Calculated properties

zinc-blende BP (F-43m), -3.6% biaxial strain in the (111) plane by PBEsol -> calculated band gap 0.69 eV; vs experiment: unstrained BP (F-43m): band gap 2.0 eV (298 K)
ScIrSi₃ (I4mm), constrained to the YIrSi₃ lattice by PBEsol -> calculated band gap 0.00 eV
tungsten dioxide (R3m) by optB88-vdW -> calculated band gap 0.97 eV
HgCd₃S₂Te₂ (P3m1), constrained to the HgZn₃S₂Te₂ lattice by HSEsol -> calculated band gap 0.54 eV